Computed values

monoclinic Cu<sub>2</sub>HfSe<sub>3</sub> in No. 12
functional: r2SCANh
theoretical minimum vertical gap between the valence and conduction bands: 1.44 eV
calculated density: 7.17 g/cc
E<sub>compound</sub> − E<sub>competing</sub> phases: -18 meV atom⁻¹

Cs<sub>2</sub>KFeF<sub>6</sub> double perovskite
functional: HSE06
theoretical minimum vertical gap between the valence and conduction bands: 6.39 eV

Cs2Na3InTe4 in C222
functional: PBE
theoretical minimum vertical gap between the valence and conduction bands: 1.45 eV

monoclinic CdThF<sub>6</sub> in No. 12
functional: HSE06
theoretical minimum vertical gap between the valence and conduction bands: 7.54 eV

trigonal LiLuGe<sub>2</sub>O<sub>6</sub> in No. 163
functional: HSE06
theoretical minimum vertical gap between the valence and conduction bands: 6.16 eV

triclinic RbCdGeAs<sub>2</sub> in No. 2
functional: HSE06
theoretical minimum vertical gap between the valence and conduction bands: 1.41 eV

Li2V4O11 in C2/m
functional: r2SCAN+rVV10
theoretical minimum vertical gap between the valence and conduction bands: 1.83 eV

orthorhombic K<sub>2</sub>PdBi<sub>2</sub> in No. 63
functional: HSE06
theoretical minimum vertical gap between the valence and conduction bands: 0.87 eV

orthorhombic Ni<sub>3</sub>O<sub>4</sub> in No. 65
functional: r2SCAN+U
theoretical minimum vertical gap between the valence and conduction bands: 1.43 eV

BiIrSe in Pmn21
functional: HSE06
theoretical minimum vertical gap between the valence and conduction bands: 1.13 eV

orthorhombic CsHfF<sub>5</sub> in No. 38
functional: PBE0
theoretical minimum vertical gap between the valence and conduction bands: 9.47 eV
calculated density: 3.91 g/cc
E<sub>compound</sub> − E<sub>competing</sub> phases: 44 meV atom⁻¹

monoclinic Sr<sub>2</sub>CaSnS<sub>4</sub> in No. 10
functional: r2SCAN+rVV10
theoretical minimum vertical gap between the valence and conduction bands: 2.27 eV

triclinic RbP<sub>3</sub>O<sub>8</sub> in No. 1
functional: r²SCAN
theoretical minimum vertical gap between the valence and conduction bands: 5.82 eV

trigonal IrTeBr in No. 156
functional: HSE06
theoretical minimum vertical gap between the valence and conduction bands: 2.23 eV

monoclinic Sr<sub>2</sub>PCl in No. 12
functional: HSE06
theoretical minimum vertical gap between the valence and conduction bands: 2.11 eV

hexagonal NaSnN in No. 186
functional: r2SCANh
theoretical minimum vertical gap between the valence and conduction bands: 2.33 eV
calculated density: 4.98 g/cc

monoclinic Tl<sub>2</sub>Pt<sub>3</sub>SeS<sub>3</sub> in No. 8
functional: HSE06
theoretical minimum vertical gap between the valence and conduction bands: 1.52 eV

SrBiSnI4 in R-3m
functional: HSE06
theoretical minimum vertical gap between the valence and conduction bands: 0.36 eV

trigonal RbCoGe<sub>2</sub>O<sub>6</sub> in No. 162
functional: HSE06
theoretical minimum vertical gap between the valence and conduction bands: 4.83 eV

Na6MgF8 in Fm-3m
functional: HSE06
theoretical minimum vertical gap between the valence and conduction bands: 8.74 eV

trigonal ZnHfN<sub>2</sub> in No. 156
functional: PBE
theoretical minimum vertical gap between the valence and conduction bands: 2.31 eV

VMoO5 in P4/n
functional: r2SCAN+U
theoretical minimum vertical gap between the valence and conduction bands: 1.85 eV
measured: optical gap = 0.9 eV (direct allowed plot, lower of two edges, photoacoustic spectroscopy)

orthorhombic HgAlF<sub>5</sub> in No. 71
functional: HSE06
theoretical minimum vertical gap between the valence and conduction bands: 5.10 eV

monoclinic Mg<sub>2</sub>H(BH<sub>4</sub>)<sub>3</sub> in No. 5
functional: r²SCAN
theoretical minimum vertical gap between the valence and conduction bands: 6.80 eV